First-principles data

We ran r²SCAN+rVV10 on HfO<sub>2</sub>, polar orthorhombic phase (Pca21) ((101) film, +1% epitaxial strain) and found that its effective CN of Hf is 6.8, its average length of bonds to Hf is 2.138 Å, its effective CN of O is 3.4 and its average length of bonds to O is 2.137 Å.